Simulation summary

Formula	Symmetry	Case	Functional	Remark	γ_surf [J/m^2]
TaW5(110)	C2/m	12.0 Å film	optPBE-vdW	doubtful: it includes the strain energy of another functional's geometry	3.8
FeRh4Si2(0001)	R-3m	6.6 Å film	PBEsol	-	2.0
Ta2Co3Au2(0001)	R-3m	6.6 Å film	HISS	doubtful: it includes the strain energy of another functional's geometry	0.1
Ni4Zn3Ge(100)	I4/mmm	7.7 Å film	PBEsol	-	1.6
Cd4HgS3Te2(010)	Cm	4.3 Å film	PET-OMat-S (machine-learned potential)	-	0.2
InGa2PSb2(010)	Cm	6.4 Å film	r2SCAN	-	0.6
ScCuGe(10-10)	P-62m	16.7 Å film	vdW-DF	doubtful: it includes the strain energy of another functional's geometry	1.6
KNa2CrO4(100)	I-42m	8.6 Å film	HSE06	doubtful: it includes the strain energy of another functional's geometry	0.5